{"compound": "Mo3Si", "space_group": "Pm-3n", "system": "interstitial Br, most stable site, Br next to 1 Si and 3 Mo, host Si displaced off the lattice sites", "method": "r2SCAN", "lowest of the three local vibrational mode energies of Br (host atoms fixed) [meV]": 32, "intermediate ħω of the three localized Br modes in a rigid host lattice [meV]": 32, "ħω_max of the three Br modes (fixed host) [meV]": 34}
{"compound": "cubic cobalt monosilicide (CoSi)", "space_group": "P213", "system": "Br at a vacancy trap on the Si sublattice, 7 Co and 6 Si around the bromine atom", "method": "r2SCAN", "lowest of the three local vibrational mode energies of Br (host atoms fixed) [meV]": 23, "intermediate ħω of the three localized Br modes in a rigid host lattice [meV]": 23, "ħω_max of the three Br modes (fixed host) [meV]": 25}
{"compound": "Ru2Al3", "space_group": "I4/mmm", "system": "Br migration by the interstitial mechanism, at the highest saddle for diffusion within the (001) plane, Br next to 5 Al and 1 Ru, host Ru displaced off the lattice sites", "method": "r2SCAN", "lower local-mode energy ħω_⊥ of bromine transverse to the path (frozen host) [meV]": 27, "higher Br vibrational frequency ħω normal to the jump path in a rigid host lattice [meV]": 41}
{"compound": "cubic palladium (Pd)", "space_group": "Fm-3m", "system": "bound vacancy–bromine pair, Br at a site neighboring 12 Pd", "method": "r2SCAN", "remark": "run without spin, though r2SCAN would give the crystal moments", "lowest of the three local vibrational mode energies of Br (host atoms fixed) [meV]": 7, "intermediate ħω of the three localized Br modes in a rigid host lattice [meV]": 7, "ħω_max of the three Br modes (fixed host) [meV]": 7}